Simulation summary

TaN in P-6m2, diffusion of interstitial Ar, stable configuration: substitutional Ar on the N sublattice plus the ejected N atom; PBEsol on rescaled r2SCAN geometries (remark: not checked against measurements; the small cell strains the interstitial, raising its energy; a lower, broken-up form of the interstitial isn't counted; the small cell strains the saddle, raising its energy; a lower path may have been missed; reaching this path from the most stable site may cost more); activation barrier for 3D migration neglecting zero-point vibrational energy 2.75 eV; migration energy E<sub>m</sub> for three-dimensional diffusion including r2SCAN ZPE 2.74 eV
Mo3Al in Pm-3n, P migration by the interstitial mechanism; PBEsol on rescaled r2SCAN geometries (remark: not checked against measurements); activation barrier for 3D migration neglecting zero-point vibrational energy 0.20 eV; migration energy E<sub>m</sub> for three-dimensional diffusion including r2SCAN ZPE 0.18 eV
TaB2 in P6/mmm, O migration by the interstitial mechanism; PBEsol on rescaled r2SCAN geometries (remark: not checked against measurements; the real crystal is probably full of vacancies, unlike this ideal one; a lower path may have been missed); activation barrier for 3D migration neglecting zero-point vibrational energy 1.07 eV; migration energy E<sub>m</sub> for three-dimensional diffusion including r2SCAN ZPE 1.03 eV
VSi<sub>2</sub> in P6<sub>2</sub>22, diffusion of interstitial B; r2SCAN+rVV10 on rescaled r2SCAN geometries (remark: not checked against measurements; reaching this path from the most stable site may cost more); activation barrier for 3D migration neglecting zero-point vibrational energy 2.44 eV; migration energy E<sub>m</sub> for three-dimensional diffusion including r2SCAN ZPE 2.40 eV
CoTi in Pm-3m, diffusion of interstitial C; RPBE on rescaled r2SCAN geometries (remark: not checked against measurements; run without spin, though r2SCAN and PBEsol would make the crystal ferromagnetic; the whole cell distorts at a saddle, so it may depend much on the cell's size; reaching this path from the most stable site may cost more); activation barrier for 3D migration neglecting zero-point vibrational energy 1.81 eV; migration energy E<sub>m</sub> for three-dimensional diffusion including r2SCAN ZPE 1.76 eV
IrO2 in P42/mnm, He migration by the interstitial mechanism; DFT (r2SCAN) (remark: not checked against measurements); activation barrier for 3D migration neglecting zero-point vibrational energy 1.60 eV; migration energy for three-dimensional diffusion including zero-point energy 1.63 eV
TaC in Fm-3m, diffusion of interstitial I, stable configuration: substitutional I on the C sublattice plus the ejected C atom; PBEsol on rescaled r2SCAN geometries (remark: not checked against measurements; the small cell strains the interstitial, raising its energy; the small cell strains the saddle, raising its energy; a lower path may have been missed); activation barrier for 3D migration neglecting zero-point vibrational energy 5.28 eV; migration energy E<sub>m</sub> for three-dimensional diffusion including r2SCAN ZPE 5.27 eV
TiSi2 in Cmcm, P migration by the interstitial mechanism, at rest P takes a site of Si and pushes that atom out; r2SCAN+rVV10 on rescaled r2SCAN geometries (remark: not checked against measurements; the lowest interstitial has a host atom off its site, which may take a high barrier to reach; in the undisturbed crystal it would dissolve less, bind to vacancies more strongly and perhaps move faster; a lower path may have been missed; reaching this path from the most stable site may cost more); activation barrier for 3D migration neglecting zero-point vibrational energy 1.48 eV; migration energy E<sub>m</sub> for three-dimensional diffusion including r2SCAN ZPE 1.48 eV
NbSi<sub>2</sub> in P6<sub>2</sub>22, diffusion of interstitial H; PBEsol on rescaled r2SCAN geometries (remark: not checked against measurements); activation barrier for 3D migration neglecting zero-point vibrational energy 0.49 eV; migration energy E<sub>m</sub> for three-dimensional diffusion including r2SCAN ZPE 0.48 eV
TaSi<sub>2</sub> in P6<sub>2</sub>22, diffusion of interstitial C; DFT (r2SCAN) (remark: not checked against measurements); activation barrier for 3D migration neglecting zero-point vibrational energy 0.82 eV; migration energy for three-dimensional diffusion including zero-point energy 0.77 eV
NbC in Fm-3m, diffusion of interstitial O, stable configuration: substitutional O on the C sublattice plus the ejected C atom; DFT (r2SCAN) (remark: not checked against measurements; reaching this path from the most stable site may cost more); activation barrier for 3D migration neglecting zero-point vibrational energy 1.39 eV; migration energy for three-dimensional diffusion including zero-point energy 1.40 eV
HfB<sub>2</sub> in P6/mmm, diffusion of interstitial H; PBEsol on rescaled r2SCAN geometries (remark: not checked against measurements); activation barrier for 3D migration neglecting zero-point vibrational energy 1.31 eV; migration energy E<sub>m</sub> for three-dimensional diffusion including r2SCAN ZPE 1.29 eV
NbAl<sub>3</sub> in I4/mmm, diffusion of interstitial P; RPBE on rescaled r2SCAN geometries (remark: not checked against measurements); activation barrier for 3D migration neglecting zero-point vibrational energy 0.81 eV; migration energy E<sub>m</sub> for three-dimensional diffusion including r2SCAN ZPE 0.79 eV
Ru<sub>2</sub>Al<sub>3</sub> in I4/mmm, diffusion of interstitial Ar; r2SCAN+rVV10 on rescaled r2SCAN geometries (remark: not checked against measurements; the small cell strains the interstitial, raising its energy; the small cell strains the saddle, raising its energy; a lower path may have been missed); activation barrier for 3D migration neglecting zero-point vibrational energy 2.00 eV; migration energy E<sub>m</sub> for three-dimensional diffusion including r2SCAN ZPE 1.99 eV
TiAlN<sub>2</sub> in I4<sub>1</sub>/amd, diffusion of interstitial B, along the migration path, B displaces a host N atom and occupies its site; r2SCAN+rVV10 on rescaled r2SCAN geometries (remark: not checked against measurements); activation barrier for 3D migration neglecting zero-point vibrational energy 0.94 eV; migration energy E<sub>m</sub> for three-dimensional diffusion including r2SCAN ZPE 0.88 eV
HfN in Fm-3m, diffusion of interstitial He; RPBE on rescaled r2SCAN geometries (remark: not checked against measurements); activation barrier for 3D migration neglecting zero-point vibrational energy 0.99 eV; migration energy E<sub>m</sub> for three-dimensional diffusion including r2SCAN ZPE 0.97 eV
RhSi in Pnma, diffusion of interstitial I, stable configuration: substitutional I on the Si sublattice plus the ejected Si atom; r2SCAN+rVV10 on rescaled r2SCAN geometries (remark: not checked against measurements; the lowest interstitial has a host atom off its site, which may take a high barrier to reach; the small cell strains the interstitial, raising its energy; the small cell strains the saddle, raising its energy; a lower path may have been missed); activation barrier for 3D migration neglecting zero-point vibrational energy 3.24 eV; migration energy E<sub>m</sub> for three-dimensional diffusion including r2SCAN ZPE 3.22 eV
TiC in Fm-3m, S migration by the interstitial mechanism, at rest S takes a site of C and pushes that atom out; RPBE on rescaled r2SCAN geometries (remark: not checked against measurements; the lowest interstitial has a host atom off its site, which may take a high barrier to reach; in the undisturbed crystal it would dissolve less, bind to vacancies much more strongly and perhaps move faster; a lower path may have been missed; reaching this path from the most stable site may cost more); activation barrier for 3D migration neglecting zero-point vibrational energy 5.36 eV; migration energy E<sub>m</sub> for three-dimensional diffusion including r2SCAN ZPE 5.34 eV
RuTi in Pm-3m, N migration by the interstitial mechanism; DFT (r2SCAN) (remark: not checked against measurements); activation barrier for 3D migration neglecting zero-point vibrational energy 2.03 eV; migration energy for three-dimensional diffusion including zero-point energy 2.00 eV
RuO<sub>2</sub> in P4<sub>2</sub>/mnm, diffusion of interstitial B; r2SCAN+rVV10 on rescaled r2SCAN geometries (remark: not checked against measurements; run without spin, though r2SCAN would give the crystal moments); activation barrier for 3D migration neglecting zero-point vibrational energy 2.50 eV; migration energy E<sub>m</sub> for three-dimensional diffusion including r2SCAN ZPE 2.45 eV
PtAl<sub>2</sub> in Fm-3m, diffusion of interstitial B, stable configuration: substitutional B on the Pt sublattice plus the ejected Pt atom; PBEsol on rescaled r2SCAN geometries (remark: not checked against measurements; the lowest interstitial has a host atom off its site, which may take a high barrier to reach; in the undisturbed crystal it would dissolve less, bind to vacancies much more strongly and perhaps move faster; reaching this path from the most stable site may cost more); activation barrier for 3D migration neglecting zero-point vibrational energy 1.53 eV; migration energy E<sub>m</sub> for three-dimensional diffusion including r2SCAN ZPE 1.56 eV
WC in P-6m2, diffusion of interstitial S, stable configuration: substitutional S on the C sublattice plus the ejected C atom; PBEsol on rescaled r2SCAN geometries (remark: not checked against measurements; the small cell strains the saddle, raising its energy; a lower path may have been missed); activation barrier for 3D migration neglecting zero-point vibrational energy 5.02 eV; migration energy E<sub>m</sub> for three-dimensional diffusion including r2SCAN ZPE 5.02 eV
V<sub>2</sub>AlC in P6<sub>3</sub>/mmc, diffusion of interstitial O; DFT (r2SCAN) (remark: not checked against measurements); activation barrier for 3D migration neglecting zero-point vibrational energy 5.62 eV; migration energy for three-dimensional diffusion including zero-point energy 5.61 eV
W in Pm-3n, diffusion of interstitial S; RPBE on rescaled r2SCAN geometries (remark: not checked against measurements); activation barrier for 3D migration neglecting zero-point vibrational energy 0.86 eV; migration energy E<sub>m</sub> for three-dimensional diffusion including r2SCAN ZPE 0.83 eV